HSE gives BiZn6IO12 [R-3] a calculated band gap of 2.37 eV. r²SCAN gives the (01-18) surface of BaSr3Te2Se2 [R-3m] an ionization energy of 4.48 eV. r²SCAN predicts that the (101) surface of NaLiS [Pnma] has a surface energy of 0.54 J/m2. r²SCAN predicts that triclinic Cd3Sb2O6 (100) [P-1, no. 2] has a surface energy of 0.13 J/m2. r²SCAN+rVV10 predicts that monoclinic phosphorus trioxide (10-5) [P2_1, no. 4] (remark: may be polar) has a surface energy of 0.59 J/m2. r²SCAN predicts that trigonal Ca9As2S6 (2-1-12) [P-31m, no. 162] has an ionization energy of 3.71 eV. r²SCAN+rVV10 predicts that monoclinic KNbO2 [P2_1/m, no. 11] has a net moment of 0.00 μB/atom. r²SCAN gives Co18Au20Ge3 [P-3] (remark: the magnetic order is undecided) a net moment of 0.79 μB/atom.